DFT results

WFeP [Pnma] by DFT-r2SCAN -> W 5d orbital occupancy per atom 5.2, occupied W 5d band center relative to the Fermi level -3.65 eV, Fe 3d orbital occupancy per atom 7.1, occupied Fe 3d band center relative to the Fermi level -2.29 eV, P 3p orbital occupancy per atom 3.5, occupied P 3p band center relative to the Fermi level -6.30 eV
Tl2CeP2S7 [P2_1/c] by r²SCAN+rVV10 -> electron mass parallel to the b-axis 13 m₀
Gd4Zr3O12 [P1] by DFT-r2SCAN -> ⟨q_Bader⟩(Gd) 2.15 e, ⟨q_Bader⟩(Zr) 2.67 e, ⟨q_Bader⟩(O) -1.38 e
Sc3InB4 [Pmmm] by DFT-r2SCAN -> unscreened Drude ħω_p 4.05 eV, minimum unscreened plasma energy over polarizations 3.44 eV, lowest-energy plasmon 17.84 eV, solar absorptance of an opaque sample 51 %, daylight transmittance of a 10 nm film 32 %, bandwidth of hyperbolic dispersion 0.00 eV